Simulation summary

- Ti5VC3 (space group Cmmm), neutral Ti vacancy (site 3 of 4), 36-atom cell: DFT-r2SCAN mean density of states in a window of roughly ±0.4 eV centred on E$_F$ 0.658 states/eV per atom
- PtAu$_3$ (space group Pmm2, #25), neutral C interstitial, 32 atoms/cell: DFT-r2SCAN mean density of states in a window of roughly ±0.4 eV centred on E$_F$ 0.369 states/eV per atom
- TiW (space group Pmmn): r²SCAN+D3(BJ) mean density of states in a window of roughly ±0.4 eV centred on E$_F$ 1.121 states/eV per atom
- NbWMoCo5 (space group Amm2): DFT-r2SCAN mean density of states in a window of roughly ±0.4 eV centred on E$_F$ 0.879 states/eV per atom, spin polarisation in the vicinity of the Fermi level -8.35 %, highest spin moment of any atom 1.406 μB